Calculated properties

Calculations on Sr2NiZn6Ga in R-3m with r2SCAN meta-GGA yield a nearest neighbours (Ni–Zn) of 2.32 Å, a nearest neighbours (Zn–Ga) of 2.55 Å and a nearest neighbours (Sr–Zn) of 3.33 Å.
Calculations on Al$_6$Cu$_5$Zr$_3$ in Pmmn with r2SCAN meta-GGA yield a plasma frequency of 2.46 eV, a rms Fermi velocity of 2.58 ×10⁵ m/s, a resistivity times mean free path of 23.6 ×10⁻¹⁶ Ω m², a lowest plasma frequency of 1.90 eV, a highest plasma frequency of 2.85 eV and a resistivity times mean free path along best axis of 18.5 ×10⁻¹⁶ Ω m².
With r2SCAN meta-GGA, we obtain for Ag$_2$BaCa$_2$ in Cmc2$_1$ a reflectance (450 nm) of 52 %, a reflectance (550 nm) of 59 %, a reflectance (633 nm) of 74 % and a reflectance (650 nm) of 75 %.
Calculations on ClTc$_3$Te$_4$ in P$\bar{1}$ with r2SCAN+rVV10 yield a nearest neighbours (Tc–Cl) of 2.40 Å, a nearest neighbours (Tc–Tc) of 2.64 Å and a nearest neighbours (Tc–Te) of 2.67 Å.
With r2SCAN+U, we obtain for CuO$_{18}$Sr$_8$W$_3$ in P$\bar{1}$ a formation energy of -2.80 eV per atom.
With r2SCAN meta-GGA, we obtain for Au$_2$BaIn$_2$ in C2/m a formation energy of -0.62 eV per atom.
Calculations on Li2RaGeS4 in I-42m with r2SCAN meta-GGA yield a field gradient Vzz (Ge) of -0.48 ×10²¹ V/m², a field gradient's asymmetry (Ge) of 0.00, a quadrupole coupling size (Ge) of 2.27 MHz, a highest NQR line (Ge) of 0.378 MHz, a field gradient Vzz (S) of 14.1 ×10²¹ V/m² and a field gradient's asymmetry (S) of 0.15.
Calculations on As$_3$Ca$_2$Ni$_7$Zn in I$\bar{4}$m2 with r2SCAN meta-GGA yield a mean Bader basin volume (Ca) of 12.7 Å³, a mean Bader basin volume (Ni) of 13.6 Å³, a mean Bader basin volume (Zn) of 11.5 Å³ and a mean Bader basin volume (As) of 20.2 Å³.